Calculated properties

According to HISS, MnFr2I2Cl4 in #139 (remark: doubtful: the cell and its end members may not have kept one structure) has an excess enthalpy over a mechanical mixture of Fm-3m Fr2MnCl6 and Fm-3m Fr2MnI6 of -54.23 meV/atom.